Simulation summary

NaIrTe2 (space group R3m) was studied in GW (G0W0@r²SCAN), where its calculated smallest direct gap equals 1.291 eV.